Calculated properties

rSCAN predicts that NaInGeF6 in P312 has a computed smallest direct gap of 4.244 eV.
r2SCAN+D3(BJ) gives Sc2OS2 in Cmc21 a mean electron effective mass of 0.82 electron masses.